First-principles data

| Formula | Space group | Case | Theory | Remark | Initial-state chemical shift of the yttrium 3d binding energy for one atom 2.7 Å from the centre of the defect, referenced to the perfect lattice [eV] | Initial-state chemical shift of the yttrium 3d binding energy for one atom 2.8 Å from the centre of the defect, referenced to the perfect lattice [eV] | Initial-state chemical shift of the yttrium 3d binding energy for one atom 3.0 Å from the centre of the defect, referenced to the perfect lattice [eV] | Initial-state chemical shift of the yttrium 3d binding energy for one atom 3.6 Å from the centre of the defect, referenced to the perfect lattice [eV] | Initial-state chemical shift of the yttrium 3d binding energy for one atom 3.8 Å from the centre of the defect, referenced to the perfect lattice [eV] | Initial-state chemical shift of the yttrium 3d binding energy for one atom 4.0 Å from the centre of the defect, referenced to the perfect lattice [eV] |
|---|---|---|---|---|---|---|---|---|---|---|
| cubic yttrium sesquioxide | #206 | N-on-O substitution adjacent to a Hf-on-Y substitution, Y site (6 × O, 2.25–2.33 Å), q = 0 | r2SCAN meta-GGA | such values missed their lab check, which had only other elements | -0.17 | -0.16 | -0.24 | 0.07 | 0.07 | 0.05 |